Simulation summary

When Cd<sub>3</sub>S<sub>3</sub>TeZn in R3m, No. 160 is calculated with WC (remark: doubtful: it includes the strain energy of another functional's geometry), the formation enthalpy is -0.56 eV atom⁻¹.